First-principles data

trigonal LuPtSn (space group P31m, no. 157) was studied in HSE, where its electronic density of states near the Fermi level (within about 0.4 eV) equals 0.280 states/eV per atom.
Within r2SCAN-L, ZrNb4VN6 (space group R3) is found to have an electronic density of states near the Fermi level (within about 0.4 eV) of 0.331 states/eV per atom.
Within HSE06+D3(BJ), a La-on-Ta substitution (LaTa) (site 2 of 2) in 1T'-TaTe2 (space group C2/m, no. 12) (x_La = 11.1%) (remark: doubtful: the cells may differ in a second way, such as a distortion that only some of them made, so their differences needn't come from the stated change) is found to have an electronic density of states near the Fermi level (within about 0.4 eV) of 0.321 states/eV per atom.
monoclinic Ti2ZnAl3 (space group P2/m, no. 10) was studied in HSE, where its electronic density of states near the Fermi level (within about 0.4 eV) equals 0.335 states/eV per atom.
monoclinic SrCaCo4GaB3 (space group C2, no. 5) was studied in SCAN+rVV10, where its electronic density of states near the Fermi level (within about 0.4 eV) equals 0.308 states/eV per atom.
An As-on-P substitution (AsP) (next to 4 In) in monoclinic In2AlN2P (space group Pm, no. 6) (1-in-4 replacement) was studied in DFT-LDA, where its electronic density of states near the Fermi level (within about 0.4 eV) equals 0.074 states/eV per atom.
tetragonal V2Co (space group I4/mcm, no. 140) was studied in HSEsol, where its electronic density of states near the Fermi level (within about 0.4 eV) equals 0.688 states/eV per atom.
Within r2SCAN+SOC, a neutral vacant Ga site (VGa) (next to 2 Ga) in triclinic Ca3Ga3Si (space group P-1, no. 2) (supercell of 28 atoms) is found to have an electronic density of states near the Fermi level (within about 0.4 eV) of 0.479 states/eV per atom.
Within HISS, monoclinic Pt16Au2Ag9 (space group Cm, no. 8) (middle dopant–dopant configuration) is found to have an electronic density of states near the Fermi level (within about 0.4 eV) of 0.475 states/eV per atom.
Sc substituting for Lu in LuPdSn (space group P31m) (1 in 9) was studied in r²SCAN, where its electronic density of states near the Fermi level (within about 0.4 eV) equals 0.373 states/eV per atom.
Within revTPSS, C15 TiCo2 is found to have an electronic density of states near the Fermi level (within about 0.4 eV) of 1.384 states/eV per atom, a spin polarization near the Fermi level of -31.76 % and a maximum site-projected spin moment of 0.941 μB.
ZrCu7Al5 (space group Cm) was studied in DFT-LDA, where its electronic density of states near the Fermi level (within about 0.4 eV) equals 0.298 states/eV per atom.
A neutral vacant Ti site (VTi) (site 2 of 2) in orthorhombic Ti3CrN4 (space group Pmmm, no. 47) (supercell of 32 atoms) was studied in r²SCAN, where its electronic density of states near the Fermi level (within about 0.4 eV) equals 0.356 states/eV per atom, its spin polarization near the Fermi level equals -8.98 %, its net μ_spin per cell equals 9.41 μB and its maximum site-projected spin moment equals 2.349 μB.
Within HISS, an Ag-on-Pd substitution (AgPd) in tetragonal PdNi2Sn (space group P4/mmm, no. 123) (1-in-8 replacement) (remark: doubtful: the average over energy may be far from the value at the Fermi level itself, and can even change the other way) is found to have an electronic density of states near the Fermi level (within about 0.4 eV) of 0.217 states/eV per atom.
The neutral N interstitial (N_i) in rhombohedral Nb2Ti3C5 (space group R-3m, no. 166) (supercell of 40 atoms) was studied in HSE, where its electronic density of states near the Fermi level (within about 0.4 eV) equals 0.220 states/eV per atom.
Within rVV10, an As-on-Se substitution (As_Se) (site 6 of 8) in triclinic TiVSn2Se8 (space group P1, no. 1) (1-in-16 replacement) is found to have an electronic density of states near the Fermi level (within about 0.4 eV) of 0.444 states/eV per atom, a spin polarization near the Fermi level of 17.78 %, a net μ_spin per cell of 1.446 μB and a maximum site-projected spin moment of 1.108 μB.